Relaxed structures from a DFT study of an ordered monolayer of the alkene C12H7F17 (C-H* + R-CH=CH2 → C-CH2CH2R*, R = 1H,1H,2H,2H-perfluorodecyl) on diamond(111), with one H on each top C atom

They can include metastable forms, forms that only their symmetry keeps from distorting, and reference structures, such as a clean host or a free molecule. Many lattices were held, and may come from another functional. Learned potentials proposed many of the starting structures, and made any amorphous part.

A slab (54 C, 17 F and 21 H atoms), relaxed in rev-vdW-DF2 with the first 21 atoms held:
92
Lattice="-5.0308 -4.3568 0 1.2577 -6.5352 0 0 0 42" pbc="T T F"
H -3.773 -7.987 1
H -1.258 -7.987 1
H -2.515 -5.809 1
H 0 -5.809 1
H -3.773 -3.631 1
H -1.258 -3.631 1
H 0 -1.452 1
C -3.773 -7.987 2.101
C -1.258 -7.987 2.101
C -2.515 -5.809 2.101
C 0 -5.809 2.101
C -3.773 -3.631 2.101
C -1.258 -3.631 2.101
C 0 -1.452 2.101
C -2.515 -8.714 2.615
C -3.773 -6.535 2.615
C -1.258 -6.535 2.615
C -2.515 -4.357 2.615
C 0 -4.357 2.615
C -1.258 -2.178 2.615
C 0 0 2.615
C -2.516 -8.711 4.162
C -3.771 -6.534 4.162
C -1.26 -6.534 4.163
C -5.029 -4.358 4.161
C -2.516 -4.359 4.162
C -0.002 -4.358 4.161
C -1.258 -2.178 4.154
C -3.773 -9.439 4.669
C -2.516 -7.255 4.688
C 0 -7.259 4.667
C -3.768 -5.086 4.686
C -1.263 -5.086 4.686
C -2.516 -2.907 4.666
C 0.002 -2.904 4.665
C -3.773 -9.439 6.211
C -0.001 -7.261 6.208
C -2.513 -2.907 6.206
C 0.001 -2.903 6.204
C -2.515 -7.261 6.257
C -3.772 -5.084 6.252
C -1.257 -5.084 6.252
C -3.783 -7.993 6.71
C -1.248 -8.001 6.699
C 0.009 -5.811 6.711
C -3.775 -3.62 6.711
C -1.25 -3.619 6.699
C -0.013 -1.455 6.7
C -2.511 -5.815 6.813
H -1.2 -8.059 7.794
H -3.828 -8.021 7.82
H 0.05 -5.812 7.822
H -3.791 -3.573 7.821
H -1.217 -3.551 7.806
H -0.081 -1.476 7.808
C -2.564 -5.715 8.393
H -3.617 -5.588 8.684
H -2.103 -4.76 8.682
H -2.475 -7.731 9.268
H -0.925 -6.879 9.307
C -2.016 -6.74 9.401
C -2.296 -6.252 10.826
H -3.373 -6.051 10.961
H -1.784 -5.286 10.987
F -2.586 -9.331 11.07
H -0.792 -7.582 11.695
C -1.808 -7.214 11.917
C -2.691 -8.431 12.122
F -4.029 -8.08 12.202
F -4.807 -4.647 12.841
H -1.754 -6.685 12.878
F -2.338 -3.206 13.278
C -2.337 -9.2 13.433
C -3.297 -10.34 13.888
F 0.552 -5.42 14.283
F -2.308 -8.287 14.453
F -3.214 -5.677 14.55
C -3.968 -4.667 15.081
F -1.03 -1.429 15.17
F -3.165 -3.897 15.868
C -0.051 -0.933 15.981
F 0.469 -3.252 16.191
F 0.689 -6.471 16.758
C -4.597 -6.453 16.917
F -3.338 -6.182 17.367
F -1.808 -2.164 17.771
F -0.959 -4.66 18.078
C -0.504 -2.306 18.156
C -0.367 -3.71 18.831
F -4.094 -8.385 19.006
F -0.211 -1.358 19.09
F -0.975 -3.678 20.038

A slab (54 C, 17 F and 21 H atoms), relaxed in rev-vdW-DF2 with the first 21 atoms held:
92
Lattice="-5.0308 -4.3568 0 1.2577 -6.5352 0 0 0 42" pbc="T T F"
H -3.773 -7.987 1
H -1.258 -7.987 1
H -2.515 -5.809 1
H 0 -5.809 1
H -3.773 -3.631 1
H -1.258 -3.631 1
H 0 -1.452 1
C -3.773 -7.987 2.101
C -1.258 -7.987 2.101
C -2.515 -5.809 2.101
C 0 -5.809 2.101
C -3.773 -3.631 2.101
C -1.258 -3.631 2.101
C 0 -1.452 2.101
C -2.515 -8.714 2.615
C -3.773 -6.535 2.615
C -1.258 -6.535 2.615
C -2.515 -4.357 2.615
C 0 -4.357 2.615
C -1.258 -2.178 2.615
C 0 0 2.615
C -2.516 -8.716 4.163
C -3.773 -6.532 4.16
C -1.257 -6.535 4.155
C -5.029 -4.356 4.163
C -2.517 -4.356 4.165
C 0.002 -4.359 4.16
C -1.261 -2.18 4.159
C -3.768 -9.443 4.687
C -2.514 -7.261 4.667
C 0.001 -7.26 4.666
C -3.773 -5.076 4.688
C -1.258 -5.083 4.672
C -2.522 -2.908 4.686
C -0.001 -2.905 4.661
C -2.513 -7.261 6.209
C 0.001 -7.26 6.207
C -1.259 -5.084 6.22
C -0.001 -2.905 6.192
C -3.773 -9.438 6.254
C -3.776 -5.08 6.257
C -2.518 -2.905 6.253
C -3.777 -7.972 6.697
C -1.249 -7.978 6.703
C -2.511 -5.82 6.712
C -0.007 -5.812 6.713
C -1.245 -3.63 6.704
C -0.011 -1.467 6.699
C -3.781 -3.618 6.817
H -3.796 -7.908 7.795
H -1.211 -7.936 7.807
H -2.481 -5.873 7.821
H -0.046 -5.837 7.822
H -1.187 -3.615 7.812
H -0.059 -1.536 7.805
C -3.754 -3.729 8.403
H -2.765 -4.14 8.646
H -4.447 -4.532 8.695
H -2.299 -8.181 9.178
H 0.206 -4.219 9.246
C -2.714 -9.157 9.472
C -4.129 -8.933 10.021
H -3.36 -2.932 10.338
H 0.487 -5.524 10.409
F -0.896 -2.169 10.581
H -3.429 -7.036 10.832
C -4.046 -7.895 11.147
C -0.353 -2.982 11.572
F -1.266 -3.995 11.798
H -3.559 -8.332 12.034
F -0.459 -6.79 12.646
F -4.311 -5.522 12.649
C -0.24 -2.124 12.866
F -1.359 -8.736 13.212
C -1.528 -1.394 13.382
F 0.195 -2.959 13.863
F -2.372 -6.642 14.748
C -0.17 -7.55 14.905
F -0.679 -5.227 14.986
F -0.163 -0.571 15.164
C -1.173 -6.44 15.365
F -1.668 -2.142 15.637
F -2.886 -4.574 16.563
C -1.412 -6.43 16.919
F -2.295 -7.425 17.229
C -1.974 -5.067 17.452
F -0.23 -6.679 17.558
F -0.942 -4.185 17.568
F -3.87 -5.798 18.737
C -2.685 -5.16 18.841
F -2.909 -3.909 19.3
F -1.904 -5.818 19.728

A slab (42 C and 14 H atoms), relaxed in rev-vdW-DF2 with the first 21 atoms held:
56
Lattice="-5.0308 -4.3568 0 1.2577 -6.5352 0 0 0 42" pbc="T T F"
H -3.773 -7.987 1
H -1.258 -7.987 1
H -2.515 -5.809 1
H 0 -5.809 1
H -3.773 -3.631 1
H -1.258 -3.631 1
H 0 -1.452 1
C -3.773 -7.987 2.101
C -1.258 -7.987 2.101
C -2.515 -5.809 2.101
C 0 -5.809 2.101
C -3.773 -3.631 2.101
C -1.258 -3.631 2.101
C 0 -1.452 2.101
C -2.515 -8.714 2.615
C -3.773 -6.535 2.615
C -1.258 -6.535 2.615
C -2.515 -4.357 2.615
C 0 -4.357 2.615
C -1.258 -2.178 2.615
C 0 0 2.615
C -2.515 -8.714 4.161
C -3.773 -6.535 4.161
C -1.258 -6.535 4.161
C -2.515 -4.357 4.161
C 0 -4.357 4.161
C -1.258 -2.178 4.161
C 0 0 4.161
C -3.773 -9.44 4.675
C -2.515 -7.261 4.675
C 0 -7.261 4.675
C -3.773 -5.083 4.675
C -1.258 -5.083 4.675
C -2.515 -2.905 4.675
C 0 -2.904 4.675
C -3.773 -9.44 6.227
C -2.515 -7.261 6.227
C 0 -7.261 6.227
C -3.773 -5.083 6.227
C -1.258 -5.083 6.227
C -2.516 -2.904 6.227
C 0 -2.905 6.227
C -3.773 -7.987 6.716
C -1.258 -7.987 6.716
C -2.516 -5.809 6.716
C 0 -5.809 6.716
C -3.773 -3.63 6.716
C -1.258 -3.63 6.716
C 0 -1.452 6.716
H -3.772 -7.987 7.831
H -1.258 -7.987 7.831
H -2.516 -5.809 7.83
H 0 -5.809 7.831
H -3.773 -3.63 7.831
H -1.258 -3.631 7.831
H 0.001 -1.452 7.831
